DFT results

Si–Ge bond oxidation in Si(GeH3)(OH)2-GeH3 (SiGe model cluster) by aqueous HO2⁻, 1 further explicit water, etchant at 1 mol/L, multistep oxidation
functional: ωB97M-V/SMD//B3LYP-D4
remark: this method missed its lab check; with so few waters the separated reactants lie too high, so the etchant seems too reactive
ΔE_elec of the reactant complex vs. separated reactants: -74.0 kJ/mol
electronic energy of TS1 (Si–O bond formation) relative to the isolated reactants: -48.2 kJ/mol
electronic energy change on forming the intermediate adduct from the isolated reactants: -80.9 kJ/mol
SCF energy of TS2 relative to the separated reactants, Ge-O bond making, Si-Ge and O-O bond rupture with H transfer: -58.0 kJ/mol
E_el(product complex) − E_el(separated reactants): -542.9 kJ/mol

zinc-blende ZnS [F-43m], Cu on Zn's site next to a vacancy of Zn, in the lowest form on its migration path
functional: GGA-PBEsol
remark: the pair may not be bound; not checked against measurements
relaxation volume for q = -3, E_F at the VBM: -13.8 Å3
defect relaxation volume in charge state -3 at E_F = E_CBM: -40.0 Å3